Calculated properties

Formula & Space group & Case & Method & Remark & Result \\
\hline
Si-O bond breaking by HF(aq) in SiO$_2$ modeled as a Si(OH)$_2$F-OSi(OH)$_3$ cluster & - & 3 extra explicit H2O, [etchant] = 1 M, associative pathway & LC-ωPBE-D3(BJ)/SMD//B3LYP-D4 & this method missed its lab check & Gibbs energy barrier at 25 °C (largest rise from the reactants or any minimum reached first) 44.8 kJ/mol; log10 of the Eyring rate per bond in s⁻¹ (25 °C, 1 mol/L of etchant) 4.9 \\
gas-phase dissociation Al(vinyl)Cl → AlCl + C2H3 & - & - & ωB97M-V//ωB97X-D3(BJ) & not checked against measurements & bond dissociation energy at 0 K 1.64 eV \\
neutral Cr atom interacting with a neutral Re atom in vacuum & - & lowest unrestricted SCF solution located & scalar-relativistic r²SCAN & - & net number of unpaired spins (0.3 Å apart) 5; net number of unpaired spins (0.35 Å apart) 5; net number of unpaired spins (0.4 Å apart) 1; net number of unpaired spins (0.45 Å apart) 3; net number of unpaired spins (0.5 Å apart) 3; net number of unpaired spins (0.6 Å apart) 3 \\
a-SiO$_2$ (4.1 OH/nm²) & - & reaction O-H* + RuO4 → O-RuO3(OH)* at a full inhibitor layer of 2,2,6,6-tetramethyl-3,5-heptanedione (enol) (bound by Hthd + OH* → C11H19O2* + H2O; 1.4 per nm²), surface cell area 1.45 nm², p = 10 Pa & transition-state theory on rev-vdW-DF2//r²SCAN+rVV10 & not checked against measurements; one patch of a glass that a learned potential made; the reference layer relaxed to a lower form; the slab has a lower form; with estimated vibrations & log10 of the rate constant of the reaction from the adsorbed state in s⁻¹ (250 °C) -1.1 \\
overlayer of NH$_2$ on the Mo/N-terminated (001) surface of β-Mo$_2$N & - & slab cell with a surface area of 1.08 nm² & rev-vdW-DF2 & not checked against measurements & mean formation energy per adsorbate (10.2 per nm², against NH3(g) and H2(g)) -0.82 eV; mean formation energy per adsorbate (11.1 per nm², against NH3(g) and H2(g)) -0.74 eV; mean formation energy per adsorbate (12.0 per nm², against NH3(g) and H2(g)) -0.62 eV \\
gas-phase elimination of an atomic chlorine anion from InCl$_2$(NH$_2$)⁻ to leave InCl(NH$_2$) & - & - & ωB97M-V//ωB97X-D3(BJ) & not checked against measurements & dissociation energy at 0 K 2.05 eV \\
Ti5Ge3 & P63/mcm & r2SCAN structure & r²SCAN + SOC + Boltzmann transport with a constant relaxation time & the same calculation in r2SCAN missed its lab check on Hall coefficients for a constant mean free path; a component's sign depends on the scattering that is assumed & ordinary weak-field Hall coefficient at 295 K (negative if electron-like) (field along a) 0.746 ×10⁻¹⁰ m³/C; ordinary weak-field Hall coefficient at 295 K (negative if electron-like) (field along c) 10.1 ×10⁻¹⁰ m³/C; ordinary weak-field Hall coefficient at 295 K (negative if electron-like) (averaged over directions) 3.87 ×10⁻¹⁰ m³/C \\
monoclinic hafnium dioxide & P2$_1$/c & iridium interstitial (Ir$_{i}$), charge state +3 & DFT-r2SCAN & such values missed their lab check & initial-state O 1s binding-energy shift from the perfect crystal (mean over 2 atoms 2.0 Å from the defect's centre, the lower in value of 2 sorts there) 1.52 eV; initial-state O 1s binding-energy shift from the perfect crystal (mean over 2 atoms 2.0 Å from the defect's centre, the higher in value of 2 sorts there) 1.70 eV; initial-state O 1s binding-energy shift from the perfect crystal (mean over 2 atoms 2.2 Å from the defect's centre) 1.36 eV; initial-state O 1s binding-energy shift from the perfect crystal (mean over 2 atoms 3.1 Å from the defect's centre) 0.48 eV; initial-state O 1s binding-energy shift from the perfect crystal (one atom 3.4 Å from the defect's centre) 0.47 eV; initial-state O 1s binding-energy shift from the perfect crystal (mean over 2 atoms 4.1 Å from the defect's centre) 0.87 eV \\
surface reaction Al(C$_2$H$_5$)$_3$(ads) + TaF$_5$(ads) → Al(C$_2$H$_5$)$_3$F(ads) + TaF$_4$(ads) on Al-terminated Al$_3$Ta(110) & - & - & r²SCAN+rVV10//rev-vdW-DF2 & this method puts whole depositions too far uphill & reaction energy (each species adsorbed separately) -0.01 eV \\
zinc blende gallium(III) phosphide & - & tungsten interstitial (W$_{i}$) & r²SCAN with HSE06 band edges & a lower state may be missing & zero phonon line (electron capture at charge +1) 1.22 eV; relaxation energy (electron capture at charge +1) 0.17 eV; mean phonon energy (electron capture at charge +1) 30 meV; lower bound on the Huang Rhys factor (electron capture at charge +1) 5.6; classical barrier to nonradiative capture (electron capture at charge +1) 1.66 eV; emission width at 300 K (electron capture at charge +1) 0.23 eV \\
a-InGaZnO (In:Ga:Zn = 2:1:2) & - & O atom (bonded to 1 In, 1 Ga and 1 Zn; 3.50 Å from the defect) at an O vacancy holding two H (charge 0; as two H on metals; the missing O was bonded to 2 In and 2 Zn; nearest metals In at 2.2 Å, In at 2.2 Å, Zn at 2.6 Å, Zn at 3.1 Å and In at 3.7 Å) & LAK on r²SCAN geometries & such values missed their lab check; a learned potential made the glass & quadrupole coupling C_Q of ¹⁷O 3.80 MHz \\
gas-phase dissociative ionization e⁻ + Mo(MeCp)(CO)(NO) → Mo(MeCp)(NO)⁺ + CO + 2 e⁻ & - & - & PBE0-D3(BJ)//ωB97X-D3(BJ) & not checked against measurements; the double hybrid and the other functionals disagree & thermochemical threshold energy at 0 K 8.44 eV \\
bare Cu(111) surface & - & N atom (bonded to 2 C and Si; one of 3 alike) of intact adsorbed SiH(NMe2)3, surface coverage 1.14 nm⁻² & RPBE ΔSCF on r²SCAN+rVV10 geometries & not checked against measurements; the hole is probably overscreened in this small cell & core-level N 1s binding-energy shift (relative to N bonded to 2 C and Si in gaseous SiH(NMe2)3, after adding the adsorbate-free surface's work function) -0.15 eV \\
tetragonal (P42/nmc) phase of ZrO$_2$ doped with La on 12.5% of cation sites, with 3.12% of the O sites vacant for charge compensation & - & polar-phase (111) in-plane lattice, ε$_∥$ = +2%, this phase in its lowest-energy epitaxial orientation, single quasirandom Zr$_{28}$La$_4$O$_{62}$ supercell & r²SCAN+rVV10 & this method missed its lab check; the tetragonal cell is distorted, and is tetragonal only on average & mean static permittivity (at fixed strain) 34.5; static permittivity normal to the film (at fixed strain, with its fourfold axis at about 55° to the film's normal) 27.6; lowest principal static permittivity (at fixed strain) 22.0; middle principal static permittivity (at fixed strain) 31.3; highest principal static permittivity (at fixed strain) 50.4 \\
gas-phase dissociative electron attachment e⁻ + GeMe(CF3) → Ge(CF3)⁻ + CH3 & - & - & CCSD(T)//ωB97X-D3(BJ) & not checked against measurements & thermochemical threshold energy at 0 K 1.04 eV \\
a-InGaZnO (In:Ga:Zn = 10:1:1) & - & O atom (bonded to 4 In; 2.79 Å from the defect) at interstitial H (charge -1; as a hydroxyl; nearest metals In at 2.6 Å, In at 2.7 Å, In at 2.7 Å, In at 2.8 Å and In at 2.9 Å) & DFT-r2SCAN & such values missed their lab check; a learned potential made the glass; it may ionize in a larger cell; metals trap two of the electrons, and in HSE06 such forms are almost never as stable as charge +1 & quadrupole coupling C_Q of ¹⁷O 2.16 MHz; field-gradient asymmetry η 0.76 \\
rutile SnO2 & P42/mnm & Fe on Sn's site, charge +1, spin 3/2, about D2h symmetry, nucleus: Sn with 6 O at 2.05 to 2.12 Å, 3.69 Å from the atom with the most spin, mean of 4 alike & DD-PBE0 on HSE06 geometries & the ground state is unsure & net spin on the atom (in its Voronoi cell) 0.002 electrons \\
hydrogenated amorphous silicon, with 10% H (modelled as H12Si108) & - & reaction Si-H + H2 → Si-H + H2 of one molecule with one Si-H bond, at one 1.5 Å bond picked as typical, with the attacked Si bonded to H at 1.50, Si at 2.38, Si at 2.39 and Si at 2.41 Å, and the leaving H to 1 Si & r²SCAN+rVV10 & a learned potential made the glass & calculated gap of the cell at Γ (before the molecule comes) 1.17 eV; calculated gap of the cell at Γ (with the molecule beside it, before it reacts) 1.17 eV; calculated gap of the cell at Γ (at the transition state) 1.13 eV; calculated gap of the cell at Γ (in the product) 1.17 eV \\
zinc blende ZnSe & - & titanium interstitial (Ti$_{i}$), each chemical potential set to the energy per atom of the pure element & rev-vdW-DF2 with HSE06 band edges & a lower state may be missing; not checked against measurements & formation energy with Fermi level in mid gap 1.41 eV; most stable charge with Fermi level in mid gap 2 e \\
interstitial H near the interface of SiO$_2$ with Al$_{0.25}$Ga$_{0.75}$N of either polarity & - & 4.8 Å into the Al0.25Ga0.75N from interface 2, the N face, (000-1), of Al0.25Ga0.75N against SiO2, bonded to 1 N at charge +1, bonded to 2 Al + 1 Ga at charge -1 & DFT-r2SCAN & one site in one model; shallow levels aren't counted & stable charge with the Fermi level at the VBM of Al0.25Ga0.75N 1 e; stable charge with the Fermi level at the CBM of Al0.25Ga0.75N -1 e \\
a-InGaZnO (In:Ga:Zn = 3:1:2) & - & O atom (bonded to 1 In, 1 Ga and 1 Zn; 2.38 Å from the defect) at an O vacancy holding two H (charge 0; as two H on metals; the missing O was bonded to 2 In, 1 Ga and 1 Zn; nearest metals In at 2.1 Å, In at 2.1 Å, Ga at 2.3 Å, Zn at 2.8 Å and Ga at 3.3 Å) & HSE06 on r²SCAN geometries & such values missed their lab check; a learned potential made the glass; includes a lasting rearrangement of the glass & quadrupole coupling C_Q of ¹⁷O 5.70 MHz \\
(OH + H)/Si(100)-(2×1) (one pair per dimer, all OH on one side of the row) & - & C atom (bonded to 3 H and O; one of 4 alike) of intact adsorbed Hf(OMe)4, surface coverage 0.85 nm⁻² & PBEsol ΔSCF on r²SCAN+rVV10 geometries & its lab check passed, but had no case like this & core-level C 1s binding energy (from the vacuum level of the adsorbate-free surface, calibrated to one measured line) 290.76 eV \\
the gas-phase reaction NbCl5 + NH3 → NbCl4(NH2) + HCl & - & - & PBE0-D3(BJ) & not checked against measurements; the barrier from the reactants' complex may be much higher & activation enthalpy at 298 K (one step, from separated reactants) 26.5 kJ/mol; activation entropy at 298 K and 1 bar (one step, from separated reactants) -144 J/(mol K) \\
post-reactive complex for IrF$_6$ + BCl$_3$ → IrClF$_5$ + BCl$_2$F (ligand exchange, gas phase) & - & quartet electronic state & ωB97X-D3(BJ) & - & Ir-F distance (bond that the reaction breaks) 3.48 Å; Ir-F Mayer bond order (bond that the reaction breaks) 0.00; B-Cl distance (bond that the reaction breaks) 3.29 Å; B-Cl Mayer bond order (bond that the reaction breaks) 0.00; Ir-Cl distance (bond that the reaction forms) 2.31 Å; Ir-Cl Mayer bond order (bond that the reaction forms) 0.74 \\